Calculated properties

We ran MACE-MPA-0 (machine-learned potential) on monoclinic HfO2 (-1.2% biaxial strain in the (001) plane) and found that its E_strain is 4.133 meV per atom and its mean in-plane stress (negative in compression) is -4.729 GPa.